Computed values

Task: estimate the r²SCAN result for orthorhombic AlGa6Mg2 (Amm2, orthorhombic).
Answer: ΔH_f 0.0 eV per atom

Task: estimate the r2SCAN+rVV10 result for vacancy-ordered double perovskite PtCs2Cl6.
Answer: ΔH_f -1.6 eV per atom

Task: estimate the r2SCAN+rVV10 result for monoclinic Cs5Sb8 (P21/c, monoclinic).
Answer: ΔH_f -0.5 eV per atom

Q: What does r²SCAN give for monoclinic Zr3Sc6Y (P21/m, monoclinic)?
A: The ΔH_f is 0.1 eV per atom.

Q: What does r²SCAN give for Ag2Te4O11 (P-1)?
A: The ΔH_f is -0.9 eV per atom.

Task: estimate the r²SCAN result for tetragonal InCdLiF6 (P42nm, tetragonal).
Answer: ΔH_f -2.8 eV per atom

Task: estimate the r2SCAN+U result for KRaUO4 (I4mm).
Answer: ΔH_f -3.1 eV per atom

Task: estimate the r²SCAN result for cubic Ga4Fe4Ca3 (I-43m, cubic).
Answer: ΔH_f -0.2 eV per atom

Task: estimate the r²SCAN result for SrCo2P4 (I4/mmm).
Answer: ΔH_f -0.7 eV per atom

Task: estimate the r2SCAN+rVV10 result for cubic LiFr2SbCl6 (Fm-3m, cubic).
Answer: ΔH_f -1.8 eV per atom

Task: estimate the r2SCAN+U+rVV10 result for monoclinic NiTl3Cl6 (P21/c, monoclinic).
Answer: ΔH_f -1.0 eV per atom

Q: What does r2SCAN+rVV10 give for monoclinic PaCuCsTe4 (P21/m, monoclinic)?
A: The ΔH_f is -0.9 eV per atom.

Task: estimate the r2SCAN+rVV10 result for triclinic C48H20Cl4 (P-1, triclinic).
Answer: ΔH_f 0.0 eV per atom

Q: What does r²SCAN give for orthorhombic V2TiAs3 (Pmc21, orthorhombic)?
A: The ΔH_f is -0.7 eV per atom.

Task: estimate the r²SCAN result for orthorhombic NiNb3C (Cmcm, orthorhombic).
Answer: ΔH_f -0.4 eV per atom

Task: estimate the r2SCAN+rVV10 result for orthorhombic PaBr2Cl2 (Cmmm, orthorhombic).
Answer: ΔH_f -1.9 eV per atom

Q: What does r²SCAN give for orthorhombic Zn3Pd4Ca2 (Cmce, orthorhombic)?
A: The ΔH_f is -0.7 eV per atom.

Q: What does r²SCAN give for Na3P11 (Pbcn)?
A: The ΔH_f is -0.3 eV per atom.

Task: estimate the r²SCAN result for tetragonal MnVCaP2 (I-4m2, tetragonal).
Answer: ΔH_f -0.9 eV per atom

Task: estimate the r²SCAN result for monoclinic Zn2MgBa2 (C2/c, monoclinic).
Answer: ΔH_f -0.1 eV per atom

Q: What does r²SCAN give for hexagonal Sn3IrMg3 (P63/mmc, hexagonal)?
A: The ΔH_f is -0.2 eV per atom.

Q: What does r²SCAN give for tetragonal GaPd4Y2Si3 (P-4m2, tetragonal)?
A: The ΔH_f is -0.9 eV per atom.

Task: estimate the r²SCAN result for rhombohedral TaFr2Po3O12 (R-3m, rhombohedral).
Answer: ΔH_f -1.4 eV per atom

Task: estimate the r2SCAN+rVV10 result for monoclinic EuCsPSe4 (P21/m, monoclinic).
Answer: ΔH_f -1.2 eV per atom